Computed values

- CoNi2Ti (P4/mmm, No. 123): GGA-PBEsol lattice parameter a 3.504 angstrom, c-axis length 3.641 angstrom
- CdPb4S2SeTe2 (C2/m, No. 12): HSE12 (remark: doubtful: it includes the strain energy of another functional's geometry) ΔH_mix relative to Pb4CdSe3Te2 (R-3m) and Pb4CdS3Te2 (R-3m) -0.027 meV/atom
- ordered In0.4Al0.6As(010) slab (Cm, No. 8), 8.3 Å film: mBEEF VBM depth below vacuum 5.65 eV
- BaSb2Zn2(100) slab (P4/nmm, No. 129), 7.6 Å film: PET-OMat-S (machine-learned potential) surface energy per unit area 0.31 J/m²
- As2In7N2P3 (Cm, No. 8): DFT-LDA (remark: doubtful: it includes the strain energy of another functional's geometry) heat of formation -0.10 eV per atom
- O3PtSr(11-20) slab (R-3, No. 148), 5.5 Å film: r²SCAN+D3(BJ) work function φ 4.55 eV
- ordered Ba0.25Sr0.75O2 (Pmm2, No. 25): SevenNet-0 (machine-learned potential) bulk modulus B 54 GPa
- Hg3Se4Sn (I-42m, No. 121): r²SCAN+D3(BJ)-ATM+SOC (remark: doubtful: the gap is so narrow that the bands may be inverted) electron band mass 0.24 m0
- AlAuTi (F-43m, No. 216): BLYP theoretical largest Eg near the Fermi energy 0.746 eV, theoretical E_gap (HOMO-LUMO) 0.746 eV
- Mg2NiSi (P63/mmc), (11-20) surface, 4.1 Å film: HISS (remark: doubtful: it includes the strain energy of another functional's geometry) surface energy per unit area 1.13 J/m²
- Cl4LiTl (C2/m, No. 12), two-dimensional structure, 1 layer: rVV10 VBM depth below vacuum 8.21 eV
- BiK2S2SbSe2 (Cm, No. 8): GGA-PBEsol directionally averaged hole effective mass (harmonic mean) 0.917 m0, ΔH_mix relative to KBiSSe (Cm) and KSbSSe (Cm) 1.784 meV/atom
- Ca2LaN2 (R-3m), neutral La vacancy, 35-atom cell: rVV10 (remark: doubtful: the average over energy may be far from the value at the Fermi level itself, and can even change the other way) density of states within about 0.4 eV of the Fermi energy 0.267 states/eV per atom
- Ge5Sn (P3m1, No. 156), neutral Ge on the Sn site (Ge_Sn) (site 1 of 2), 48-atom cell, Sn-rich: SevenNet-0 (machine-learned potential) E_f -0.14 eV
- Cu5Hg2Ga (Fmmm): HISS theoretical band gap 0.00 eV
- Hf2Se6Ta (C2/m, No. 12): rev-vdW-DF2 frequency of the lowest Γ-point optical mode (negative values denote imaginary frequencies) 50.13 cm^-1
- TiRu3Al2 (P-3m1), (10-10) surface, 11.1 Å film: AM05 work function φ 4.16 eV
- Nb2Te3(100) slab (C2/m, No. 12), 6.2 Å film: PET-OMAD-S (machine-learned potential) surface energy per unit area 0.15 J/m²
- CaGeSr(100) slab (P4/nmm, No. 129), 22.0 Å film: MACE-MPA-0 (machine-learned potential) surface energy per unit area 0.54 J/m²
- CCrGaTa (P-6m2, No. 187), W incorporated on the Ta sublattice (W_Ta), 1 in 8: SevenNet-0 (machine-learned potential) energy of substitution 0.59 eV
- BeCdZnTe3 (P3m1), (11-20) surface, 8.5 Å film: HSE12 theoretical band gap 2.99 eV
- Al7Ti (C2/m, No. 12), Ta incorporated on the Ti sublattice (Ta_Ti), 1 in 9: MVS (remark: doubtful) density of states within about 0.4 eV of the Fermi energy 0.436 states/eV per atom
- Li2SiZn (P-3m1, No. 164), Ga incorporated on the Zn sublattice (Ga_Zn), 1 in 18: PET-MAD-S 1.6 (machine-learned potential) energy of substitution 0.07 eV
- FePd2Se2 (Ibam): GGA-PBEsol (remark: doubtful) maximum atom-resolved spin moment 0.211 μB
- InNi4Zr (F-43m, No. 216), Au incorporated on the Ni sublattice (Au_Ni), 1 in 16: r²SCAN+rVV10 energy of substitution 0.47 eV
- ordered In0.125Ga0.25Al0.625N (Pmm2, No. 25), neutral Ga on the Al site (Ga_Al) (site 4 of 4), 32-atom cell: r2SCAN meta-GGA average outward breathing displacement of the defect's nearest neighbours 0.037 angstrom, greatest distance moved by any host atom 0.043 angstrom
- corundum-type In2O3 (R-3c), (0001) surface, 4.9 Å film: HSE06 hybrid DFT VBM depth below vacuum 6.24 eV; vs observed: In2O3 (Ia-3): ionisation energy = 8.15 eV
- HfNbNiSi2 (C2/m), neutral Hf interstitial, 30-atom cell: r²SCAN+SOC density of states within about 0.4 eV of the Fermi energy 0.423 states/eV per atom
- wurtzite-derived MoN4Zn3, C incorporated on the N sublattice (C_N) (site 2 of 3), 1 in 16: GGA-PBEsol theoretical largest Eg near the Fermi energy 1.749 eV, theoretical E_gap (HOMO-LUMO) 0.000 eV
- Bi2CaNbO8 (Cmmm, No. 65): r2SCAN meta-GGA volume per atom 13.8 Å3/atom
- Cd3HgZn2Se6 (Cm): DD-PBE0 theoretical largest Eg near the Fermi energy 1.349 eV, theoretical E_gap (HOMO-LUMO) 1.349 eV
- CoPTa4 (P4/mcc, No. 124), neutral Co vacancy (V_Co), 24-atom cell: PBEsol+DMFT highest long-lived on-site d-electron moment in the paramagnetic (PM) phase 0.114 μB, largest equal-time local magnetic moment of any d shell 1.455 μB